First-principles data

Crystal, Space group, System, Method, Result
InGaAlN3, P3m1, +3.6% uniaxial strain along [11-20], DFT (PBEsol), calculated min. direct gap 0.648 eV
Al3Sb2Bi, "I-4m2, No. 119", -, DFT (PBE), cell parameter a 4.463 Å; c lattice constant 18.80 Å; D_calc 4.731 g/cm^3; average distance from each atom to its closest neighbor 2.719 Å